Calculated properties

In19As14Te7 in P31m by r²SCAN+rVV10 → shear modulus μ 18 GPa, elastic modulus (E) 47 GPa
Ti2HfSi6 in Cmcm, (011) surface by r2SCAN → surface energy 1.6 J/m²
FeNi7O8 in Fm-3m by r²SCANh → mass density 6.76 g/cc, energy relative to the most stable decomposition products 31 meV per atom
Be2ZnO3 in Cmc21 by r²SCAN+rVV10 → formation enthalpy -2.6 eV per atom
Zr13N15 in P-1 by r2SCAN → formation enthalpy -1.9 eV per atom
LiLa2FeO6 in Pmna by r²SCAN+U → volume per atom 12 Å³ per atom
Ca2CsCl5 in P-1 by r²SCAN+rVV10 → formation enthalpy -2.7 eV per atom
Ho2O2Te in I4/mmm by r²SCAN+rVV10 (remark: 4f moments left out) → magnetization M 0.0 μB per atom
Pd9BaK5Se12 in Fmm2 by r2SCAN → mass density 5.34 g/cc, energy relative to the most stable decomposition products 34 meV per atom, cohesive energy of the solid 3.57 eV per atom, D(E_F) 0.32 per eV per atom
Nb3AgY12O28 in P2, (100) surface by r2SCAN → surface energy 1.1 J/m²
Al2GaKTe4 in C2/c by r2SCAN → shear modulus μ 9 GPa, elastic modulus (E) 22 GPa
Al13Zr5Ge2 in C2/m by r2SCAN → bulk elastic modulus 112 GPa
In7HgCu7BaO16 in C2/m by HSE06 → volume per atom 15 Å³ per atom
ZrN in P63/mmc, (10-11) surface by r2SCAN → surface energy 2.3 J/m²
CoTbGe2 in Cmcm, (111) surface, no spin by r2SCAN → electron work function 3.9 eV
Ga2CoW3C in Fd-3m by PBEsol → formation enthalpy -0.1 eV per atom
RhRe in Pmma by r2SCAN → spin polarization P of the electric current (P < 0 for minority spin) 0.00 %, minimum plasma frequency over all directions 4.54 eV, largest principal plasma frequency 6.76 eV, resistivity–mean free path product 9.6 10⁻¹⁶ Ω m², resistivity–mean free path product along the most favorable axis 7.2 10⁻¹⁶ Ω m², (ρλ)_max (worst axis) 16.5 10⁻¹⁶ Ω m²
Rh2ZnGe in Fm-3m, (211) surface by r2SCAN → electron work function 4.5 eV
CdZn3Te4 in I-42m, (102) surface by the study of adsorption in HSE06 (starting from r²SCAN+rVV10's structures) → O adsorption energy (HSE06) 2.07 eV, S adsorption energy (HSE06) 0.75 eV, ΔΔE_ads(O − S) from HSE06 hybrid DFT 1.33 eV
cherepanovite (RhAs), (011) surface by learned potential, on a structure that it relaxed and DFT didn't → ΔE_O* (MLFF energy and relaxation, not DFT-relaxed) 1.66 eV, adsorption energy of OH predicted by a machine-learned interatomic potential on its own optimized structure, with no DFT optimization 0.47 eV, E_ads(O) − E_ads(OH) (ML potential energies and geometry, not DFT-relaxed) 1.19 eV
MoHg9Tl3K7S20 in C2 by r²SCAN+rVV10 → volume per atom 27 Å³ per atom
MoTaO4 in I41md by HSE06 → maximum magnetic moment on an individual atom 1.61 Bohr magnetons, μ_0M 0.00 T, energy of the lowest non-ferromagnetic order relative to the ferromagnetic state -36 meV per magnetic atom
Al15Mg4Si13N35 in P3m1 by r2SCAN → mass density 3.11 g/cc, energy relative to the most stable decomposition products 82 meV per atom, cohesive energy of the solid 5.69 eV per atom
Y4LaBaO8 in Pmn21 by PBEsol → mass density 6.14 g/cc, energy relative to the most stable decomposition products 46 meV per atom, D(E_F) 0.11 per eV per atom